Simulation summary

CH3C(CH3)OH* → CH3C(CH2)OH* + H* on Co(0001) | RPBE//rev-vdW-DF2 (remark: not checked against measurements) | surface reaction energy ΔE, each adsorbate in its own cell: -0.36 eV